RPBE gives Ni substituting for Ru at the Σ3 (111)[1-10] symmetric tilt grain boundary in CsCl-type RuAl (1.62 solute atoms per nm²) (remark: not checked against measurements; the solute's site lies off the boundary plane) a lowest segregation energy relative to the same kind of site in bulk RuAl (negative if bound) of 0.15 eV.